Crystal	Space group	Theory	Excess enthalpy over a mechanical mixture of P4/mmm K2ClI and P4/mmm Cs2ClI [meV atom⁻¹]
tetragonal CsKClI	P4/mmm	PBEsol	40.29